DFT results

Formula, Symmetry, Theory, Result
Tl2YCuSe3, "P63/mmc, no. 194", r2SCAN+rVV10, rigidity modulus 24 GPa; Young modulus 62 GPa
Na2NiSiO4(111) slab, "P2/m, no. 10", DFT-r2SCAN, γ_surf 0.34 J m-2